First-principles data

Formula & Symmetry & Case & Method & Remark & Result & measured \\
\hline
ordered AlP0.5Sb0.5 & P3m1, #156 & +1% equibiaxial strain in (0001) & r2SCAN & - & lowest optical phonon frequency at Γ (imaginary shown as negative) 76.86 cm^-1 & - \\
IrCoCu2S4 & Pm, #6 & - & PBEsol & doubtful & m_h* (harmonic average over directions) 1.083 mₑ & - \\
SnMgPbSe3 & Imm2, #44 & - & mBEEF & - & m_e* 0.23 mₑ & - \\
anatase HfO2 & I41/amd, #141 & at 3 gigapascals & GLLB-SC & - & theoretical energy band gap 7.61 eV & HfO2 (amorphous) at ambient pressure: band gap 5.7 eV (electron energy loss spectroscopy) \\